First-principles data

Formula, Symmetry, Case, Theory, Remark, Result, lab value
La3Ni2Au, P4/mmm, on the lattice of Y3Ni2Au, GGA-PBEsol, -, lowest zone-centre optic mode frequency (negative when imaginary) 21.42 cm⁻¹, -
D022 TaPt3, -, on the lattice of VPt3, GGA-PBEsol, -, lowest zone-centre optic mode frequency (negative when imaginary) 145.6 cm⁻¹, -
GaInAsSb, P3m1, +1.5% biaxial strain in the (11-20) plane, BEEF-vdW, -, strain-induced change in total energy 3.681 meV atom⁻¹; mean in-plane stress σ∥ (positive = tensile) 1.321 GPa, -
CaCoPH, R-3m, -, GGA-PBEsol, without LO-TO splitting, maximum zone-center phonon frequency (no LO-TO splitting) 1624 cm⁻¹, -
BaO2, Immm, -, r2SCAN meta-GGA, -, lowest zone-centre optic mode frequency (negative when imaginary) 94.55 cm⁻¹; average ε∞ 3.208; directionally averaged long-wavelength refractive index 1.791, "BaO2 (I4/mmm): refractive index 1.775 (at 589 nm, middle principal value)"
Ru3Rh, Pm-3m, -, r2SCAN meta-GGA, -, N(E) within ~0.4 eV of EF 1.010 states/eV per atom; arithmetic mean of the Voigt and Reuss shear moduli 207.5 GPa; isotropic Young's modulus in the Voigt–Reuss–Hill (VRH) scheme 513.1 GPa; maximum zone-centre vibrational frequency of the computational cell 179.4 cm⁻¹; ΔH_mix from the Fm-3m end members Rh and Ru -10.75 meV atom⁻¹; Poisson's ratio (Hill) 0.236, -
La2PtCu, Amm2, -, mBEEF, -, volume 25 Å³/atom, -
Ag2CrO2, P-3m1, -, r2SCAN meta-GGA, -, a-axis length 2.941 Å; length of lattice vector c 8.690 Å; density 7.643 g/cc; mean NN distance 2.069 Å, -